DFT results

Compound	Space group	Method	Computed least direct gap [eV]
monoclinic iodine chloride	No. 14	HSE	2.78